[HSE06] chromium monoboride, (100)-cut slab, about 9 Å thick, with W for the outermost Cr: theoretical band gap E_g = 0.00 eV
[PBEsol] MgPtSn (space group P-62m), (10-10) surface, 17.2 Å film: work function Φ = 4.49 eV